Calculated properties

one Ga atom on free-standing monolayer 1H-MoSe2 with two neighbouring empty Se columns was studied in RPBE on r2SCAN+rVV10 geometries (remark: not checked against measurements; leaving the opening costs more), where its barrier to pass through the sheet from where it lands equals 0.20 eV. Within RPBE on r2SCAN+rVV10 geometries, single Zn atom on freestanding pristine monolayer PtSe2 in the 1T phase (remark: not checked against measurements; a trap on the path costs more to leave) is found to have a barrier to pass through the sheet from where it lands of 1.79 eV. Within r2SCAN+rVV10, one Bi atom on free-standing monolayer 1H-MoTe2 with one Te vacancy in the upper face (remark: not checked against measurements) is found to have a barrier to pass through the sheet from where it lands (from above) of 5.75 eV and a barrier to pass through the sheet from where it lands (from below) of 2.49 eV. Within r2SCAN+rVV10, single Pd atom on free-standing monolayer 1H-WSe2 with a V_WSe3 vacancy complex (one W and three neighbouring Se, cut from the upper face) (remark: not checked against measurements; leaving the opening costs more) is found to have a barrier to pass through the sheet from where it lands (from above) of 0.43 eV, a barrier to pass through the sheet from where it lands (from below) of 0.02 eV and a barrier to pass through the sheet from its deepest site of 0.55 eV. Within HSE06+rVV10 on r2SCAN+rVV10 geometries, single hafnium atom on free-standing graphene with a divacancy whose 4 rim atoms alternate N, O, N, ... (remark: not checked against measurements; a trap on the path costs more to leave; leaving the opening costs more) is found to have a barrier to pass through the sheet from where it lands of 2.59 eV. Within r2SCAN+rVV10, 1T-PtS2 monolayer, free-standing, with adjacent upper-face and lower-face S vacancies at minimum separation and one W atom (remark: not checked against measurements; the empty opening is metastable; a trap on the path costs more to leave) is found to have a barrier to pass through the sheet from where it lands of 0.10 eV. single Cu atom on freestanding monolayer 1H-MoSe2 with an O_Se substitutional defect in the upper face was studied in HSE06+rVV10 on r2SCAN+rVV10 geometries (remark: not checked against measurements; the path crosses beside the opening), where its barrier to pass through the sheet from where it lands (from above) equals 1.78 eV and its barrier to pass through the sheet from where it lands (from below) equals 1.80 eV. Within r2SCAN+rVV10, single Mg atom on freestanding 1H-MoSe2 monolayer with an Se divacancy formed by removing the top and bottom Se atoms of one column (remark: not checked against measurements) is found to have a barrier to pass through the sheet from where it lands of 2.22 eV. Within r2SCAN+rVV10, one Mo atom on free-standing monolayer 1H-MoS2 with one Mo vacancy (remark: not checked against measurements; the atom falls into the opening, which then holds it; a hop in from further out wasn't calculated; leaving the opening costs more) is found to have a barrier to pass through the sheet from where it lands of 0.00 eV. Within rev-vdW-DF2 on r2SCAN+rVV10 geometries, 1T-HfS2 monolayer, free-standing, with adjacent upper-face and lower-face S vacancies at minimum separation and one Sn atom (remark: not checked against measurements; may not be converged; assumes that the spin changes freely; leaving the opening costs more) is found to have a barrier to pass through the sheet from where it lands of 0.87 eV. Li adatom on free-standing graphene with a tetravacancy (one C and its three nearest neighbours removed) was studied in r2SCAN+rVV10 (remark: not checked against measurements; leaving the opening costs more), where its barrier to pass through the sheet from where it lands equals 0.09 eV. one Na atom on free-standing pristine monolayer 1H-MoS2, at 2% biaxial tension was studied in r2SCAN+rVV10 (remark: not checked against measurements), where its barrier to pass through the sheet from where it lands equals 6.87 eV. 1T-PtS2 monolayer, free-standing, with one top-side S point vacancy and one Mo atom was studied in r2SCAN+rVV10 (remark: not checked against measurements; a trap on the path costs more to leave; from below, a trap on the path costs more to leave; assumes that the spin changes freely; leaving the opening costs more), where its barrier to pass through the sheet from where it lands (from above) equals 1.85 eV and its barrier to pass through the sheet from where it lands (from below) equals 1.28 eV. single Zn atom on freestanding pristine monolayer HfSe2 in the 1T phase was studied in rev-vdW-DF2 on r2SCAN+rVV10 geometries (remark: not checked against measurements; may not be converged), where its barrier to pass through the sheet from where it lands equals 2.55 eV. Within HSE06+rVV10 on r2SCAN+rVV10 geometries, one Rh atom on free-standing monolayer 1H-MoSe2 with O in place of one Se of the upper face (remark: not checked against measurements) is found to have a barrier to pass through the sheet from where it lands (from above) of 1.62 eV and a barrier to pass through the sheet from where it lands (from below) of 1.75 eV. one Li atom on free-standing monolayer 1H-MoS2 with three empty S columns about one ring was studied in r2SCAN+rVV10 (remark: not checked against measurements), where its barrier to pass through the sheet from where it lands equals 2.71 eV.